Simulation summary

compound & symmetry & system & method & remark & result & experiment \\
\hline
ferroelectric LiTaO3 & R3c & +0.8% biaxial strain in the (10-10) plane & DFT (PBEsol) & - & total energy per atom referenced to zero strain 1.222 meV per atom; average in-plane stress (tensile positive) 2.295 GPa & - \\
BaNbSbO6 & #8 & - & DFT (r2SCAN) & - & softest optical mode frequency at q = 0 (negative if unstable) 83.47 cm^-1; ⟨ε∞⟩ 3.686; directionally averaged long-wavelength refractive index 1.920 & - \\
Li3ClI2 & Imm2 & +1.5% biaxial strain in the (001) plane, other dimensions held & DFT (r2SCAN) & - & softest optical mode frequency at q = 0 (negative if unstable) 46.76 cm^-1; ⟨ε∞⟩ 2.855; directionally averaged long-wavelength refractive index 1.690 & - \\
AgSn2Te3 & Immm & +2% uniaxial strain along [010] & DFT (r2SCAN) & without LO-TO splitting & highest phonon wavenumber at q = 0 (without LO–TO splitting) 119 cm^-1 & - \\
CaScLi2Ga2 & #164 & ε_biax = +1.5% in the (0001) plane & PET-OMat-S (machine-learned potential) & - & mean atomic volume 21.5 Å^3/atom & - \\
VTa2W3 & P4/mmm & on the lattice of TiTa2W3 & DFT (r2SCAN) & - & bulk resistivity at room temperature 10.3 μΩ-cm & - \\
Y3ScAg6 & #38 & - & DFT (PBEsol) & - & electronic DOS in a window of about ±0.4 eV centered on the Fermi energy 0.668 states/eV per atom; Voigt–Reuss–Hill shear modulus 27.56 GPa; Young's modulus (Voigt–Reuss–Hill average) 74.59 GPa; Γ-point frequency of the computational cell's topmost phonon branch 191.8 cm^-1; energy of mixing ΔE_mix (reference states: Sc2Ag3 and Y2Ag3, both in space group I4/mmm) 10.20 meV per atom; νH 0.353 & - \\
Al2BAs3 & Imm2 & +0.5% biaxial strain in the (100) plane & PBEsol+D3 & - & mean atomic volume 19.4 Å^3/atom & - \\
PtPd2NiGe2 & P-4m2 & - & DFT (r2SCAN) & - & mean atomic volume 14.7 Å^3/atom & - \\
Sc2InY2N5 & #12 & - & DFT (r2SCAN) & - & formation energy -1.60 eV per atom & - \\
TiPdAuIn & #216 & - & DFT (LDA) & - & mean atomic volume 16.5 Å^3/atom & - \\
V2GeN & #194 & - & rev-vdW-DF2 & - & electronic DOS in a window of about ±0.2 eV centered on the Fermi energy 0.881 states/eV per atom & - \\
Cr2S3 & #167 & - & AM05 & - & theoretical energy gap 0.46 eV & Cr2S3 (phase not stated): band gap 0.9 eV (n-type) \\
V4WAl & P4/mmm & - & HISS & - & electronic DOS in a window of about ±0.4 eV centered on the Fermi energy 0.574 states/eV per atom & - \\
NaIrS2 & R-3m & - & DFT (r2SCAN) & - & electron effective mass m* 0.40 m_e & - \\
Ba2CoIr3Cu2 & #6 & - & DFT (r2SCAN) & - & mean atomic volume 22.4 Å^3/atom & - \\